Simulation summary

With hybrid DFT (HSE06), we obtain for hexagonal CsHf₂N₃ (space group No. 194) a calculated minimum direct band gap of 2.94 eV.